First-principles data

[r2SCAN meta-GGA] ZnN6 in C2, -3% biaxial strain parallel to (001), zero out-of-plane strain: hole mass (harmonic mean over directions) = 1.538 m_e, energy relative to the unstrained cell = 6.565 meV/atom, mean in-plane stress, positive in tension = -2.033 GPa
[HSE06+D3(BJ)] Ti2SSeTe2 in R3m, on the lattice of Mo2SSeTe2: calculated band gap = 0.00 eV
[r2SCAN+SOC] Ta2W3Ti2 in R-3m: formation energy = 0.02 eV/atom
[GGA-PBEsol] ZnO in R3m: mean electron effective mass = 0.12 m_e; vs measured: ZnO (phase not stated): electron mass = 0.24 m_e (single crystal, bare mass, above LO phonon frequency, Faraday effect)
[r2SCAN meta-GGA] HfTa3V4 in P4/mmm, lattice parameters set to HfTa3Mo4 values: mean distance to the nearest neighbour = 2.780 Å, mean distance from the V site to its 8 nearest neighbours = 2.806 Å
[r2SCAN meta-GGA] CdZn2Bi2 in P-3m1: calculated band gap = 0.00 eV
[r2SCAN meta-GGA] Pt2NiGe in Fmmm: volume = 13.9 Å³/atom
[GGA-PBEsol] Ge4STe3 in R3m: formation energy = -0.13 eV/atom